First-principles data

[HSE06-D3(BJ)//r²SCAN+rVV10] (2×1)-reconstructed Si(100) carrying one F on every dimer atom, etch step Br(g) → Br (on its neighbour Si), with the surface's Si-Si parted (the first reaction of Br• near the Si-Si dimer bond of (*Si)2(*SiF)SiF), in-plane supercell area: 1.18 nm2 (remark: this method missed its lab check on barriers; a barrierless path may exist; a lower path may exist; another bond may react more easily; its electronic state is in doubt; other bonds change too; semilocal DFT tends to lower or remove radicals' barriers; the etchant has already bound at the start; the path was followed in a higher electronic state; the saddle covers only part of the step; the saddle may be that of another motion): activation barrier in the reverse direction = 0.54 eV
[HSE06-D3(BJ)//r²SCAN+rVV10 with a CCSD(T) cluster correction] amorphous SiO2 with an areal fluorine density of 4.1 atoms/nm², etch step (*O)2SiF2 + HF(g) + H2O(g) → (*O)SiF3 + *OH + H2O(g) (HF breaking the Si-O back bond, with H2O as the proton's relay; once the site has reacted with 1 HF), at the Si atom initially bonded to two F (1.56, 1.57 Å) and two O (1.60, 1.60 Å), 1.60 Å bond cleaved, 1.45 nm² surface cell (remark: r2SCAN+rVV10 missed its lab check on barriers; a barrierless path may exist; a higher saddle may lie on the way; one patch of a glass that a learned potential made; one site of one small amorphous model; the saddle covers only a later part of the step; the saddle covers only part of the step; the surface is metastable, as it has a lower form): ΔE‡_rev (adsorbed products → TS) = 0.58 eV